Simulation summary

| compound | space group | system | method | result |
|---|---|---|---|---|
| PbGe<sub>2</sub>O<sub>6</sub> | #162 | (10-11) slab | HSE06, as a correction to r2SCAN+rVV10 | ionisation energy by HSE06 9.13 eV; electron affinity by HSE06 at the most stable face 7.37 eV |
| pentacopper silicide | #12 | (100) slab, slab: large | r2SCAN | adsorption energy of H by r2SCAN -0.42 eV |
| Ce2AsO2 | Pnma | - | r2SCAN | density 6.95 g/cm³; energy above competing phases 52 meV/atom; cohesive energy 6.22 eV/atom; states at Fermi level 1.39 per eV per atom |
| Sr<sub>3</sub>IrO<sub>6</sub> | #167 | - | r2SCAN | lowest optical vibration at Γ 85 cm⁻¹; highest vibration at Γ, without the longitudinal shift 704 cm⁻¹ |
| Ru2B | P-3m1 | (0001) surface | r2SCAN | surface energy 2.18 J/m² |
| ilmenite-type manganese metastannate | #148 | - | r2SCAN+U | net moment 0.00 μB per atom |
| LiNbPd16Zn8Al6 | Fm-3m | - | r2SCAN | net moment 0.00 μB per atom |
| Ti<sub>2</sub>SnN | #194 | - | OFR2 | density 6.63 g/cm³; states at Fermi level 0.72 per eV per atom |
| Ca<sub>2</sub>Ti<sub>3</sub>O<sub>8</sub> | #12 | - | r2SCAN | shear modulus 58 GPa; Young's modulus 153 GPa |
| HfTa<sub>2</sub>C<sub>2</sub> | #186 | NM calculation | r2SCAN | volume 13.3 Å³ per atom |
| FeAlVO<sub>4</sub> | #74 | - | HSE06 | computed band gap 1.14 eV |
| Ti<sub>3</sub>Re<sub>2</sub>NiCu<sub>3</sub> | #107 | - | r2SCAN | computed band gap 0.00 eV |